Calculated properties

Ag4Cd2SnGeS8 (space group Pm) by evGW@r2SCAN -> calculated band gap Eg 1.5 eV
SrAg5Se4 (space group Immm), V_{Ag}^0 (4-fold site), 30-atom host supercell, chemical potentials taken from the elemental phases by DFT-HSE06 (remark: doubtful: it includes the strain energy of another functional's geometry) -> ΔEf 0.9 eV
Ta2AuAl, (110) film, thickness of about 8 Å, with substitution of the outermost Al by Ga by DFT-PBEsol -> electronic density of states near the Fermi level (within about 0.2 eV) 0.807 states/eV per atom
Ba2Cu4GeSb3 (space group P-4m2), Sb_{Cu}^0 (site 1 of 3), supercell size: 30 atoms by DFT-r2SCAN -> electronic density of states near the Fermi level (within about 0.4 eV) 0.327 states/eV per atom
SrRuAlO6 (space group P312) by DFT-r2SCAN -> transverse wave speed cT in a polycrystalline solid 3.004 km s⁻¹, ΘD (elastic) 426.5 K
Rb2KMnF6 (space group I4/m), V_{Rb}^0, 30-atom host supercell, chemical potentials taken from the elemental phases by DFT-PBEsol -> ΔEf 3.1 eV
ZrTa2N (space group P4/nmm), (100) slab, film thickness 9.9 Å by r2SCAN+SOC -> surface energy γ 2.7 J/m²
Ba2HgAsSb (space group P2_1/m) by optB88-vdW (remark: doubtful: the gap is so narrow that the bands may be crossed or inverted) -> calculated band gap Eg 0.1 eV
Hf3CSb (space group Cmcm), B_{C}, sublattice concentration 1/6 by DFT-PBEsol -> electronic density of states near the Fermi level (within about 0.4 eV) 0.426 states/eV per atom
HfAgAu3 (space group Amm2) by DFT (LDA) -> E_form -0.3 eV atom⁻¹
Sr3ScTa2O9 (space group P-3m1) by N12 -> electronic density of states near the Fermi level (within about 0.4 eV) 0.194 states/eV per atom
Ga4Al3P7 (space group I-4m2), O_{P} (site 3 of 4), 14.3% O doping by DFT-r2SCAN -> lattice parameter a 3.809 Å, unit-cell edge length c 36.74 Å, mean distance between the dopant and its 4 nearest neighbours 2.089 Å, relative change in volume per atom -6.662 %